Calculated properties

Sb_6 on TiN(111) with the next N plane completely substituted by NH groups, unreacted with the surface | DFT (PBEsol) (remark: the same calculation in r2SCAN+rVV10 missed its lab check; the flat form may be barely stable, or a saddle; an idealized termination; the flat form isn't level) | energy of the heaped or upright form less the flat-lying form -1.64 eV
3-atom Au cluster on hydroxylated α-Al2O3(0001), with 15.3 bridging OH per nm², unreacted with the surface | rev-vdW-DF2 (remark: the same calculation in r2SCAN+rVV10 missed its lab check; may include a change of the surface itself; the flat form isn't level) | energy of the heaped or upright form less the flat-lying form -0.51 eV
a 4-atom Ti cluster on Cu(100), unreacted with the surface | DFT (PBEsol) (remark: the same calculation in r2SCAN+rVV10 missed its lab check; its magnetic state differs between methods) | energy of the heaped or upright form less the flat-lying form 1.22 eV
Sb_6 on the (101) surface of α-cristobalite SiO2 bearing 4.9 F atoms per nm², unreacted with the surface | r²SCAN+rVV10 (remark: this method missed its lab check; the flat form isn't level) | energy of the heaped or upright form less the flat-lying form -2.00 eV
a 4-atom Ir cluster on monolayer MoS2, unreacted with the surface | r²SCAN+rVV10 (remark: this method missed its lab check) | energy of the heaped or upright form less the flat-lying form -0.87 eV
4-atom W cluster on θ-TaN(0001) terminated by one monolayer of NH in the next N positions, unreacted with the surface | DFT (PBEsol) (remark: the same calculation in r2SCAN+rVV10 missed its lab check; rests on an intact structure that is metastable against reacting with the surface; an idealized termination; the flat form isn't level) | energy of the heaped or upright form less the flat-lying form -3.69 eV
a 6-atom W cluster on bare tetragonal W2N(001), of the β-Mo2N type, unreacted with the surface | DFT (PBEsol) (remark: the same calculation in r2SCAN+rVV10 missed its lab check; a larger cell may hold a lower, longer shape; rests on an intact structure that is metastable against reacting with the surface; the surface is metastable, as it has a lower form) | energy of the heaped or upright form less the flat-lying form -0.12 eV
Al_2 on fully CH3-terminated Si(111) (one CH3 on each top Si atom), unreacted with the surface | DFT (PBEsol) (remark: the same calculation in r2SCAN+rVV10 missed its lab check) | energy of the heaped or upright form less the flat-lying form 0.16 eV
Au_2 cluster on the clean GaN(10-10) surface, unreacted with the surface | HSE06+D3(BJ)//r²SCAN+rVV10 (remark: the same calculation in r2SCAN+rVV10 missed its lab check) | energy of the heaped or upright form less the flat-lying form 0.72 eV
manganese cluster containing 4 atoms, supported on ruthenium(0001), unreacted with the surface | RPBE (remark: the same calculation in r2SCAN+rVV10 missed its lab check) | energy of the heaped or upright form less the flat-lying form 1.52 eV
Pd_5 cluster on the clean AlN(10-10) surface, unreacted with the surface | r²SCAN+rVV10 (remark: this method missed its lab check; a larger cell may hold a lower, longer shape) | energy of the heaped or upright form less the flat-lying form 0.04 eV
Ru_6 on a bare (110)-oriented rutile TiO2 substrate, unreacted with the surface | r²SCAN+rVV10 (remark: this method missed its lab check; depends on the slab's thickness; the flat form isn't level) | energy of the heaped or upright form less the flat-lying form -2.31 eV
a 2-atom Pt cluster on monolayer WSe2, unreacted with the surface | rev-vdW-DF2 (remark: the same calculation in r2SCAN+rVV10 missed its lab check; the flat form isn't level) | energy of the heaped or upright form less the flat-lying form 0.20 eV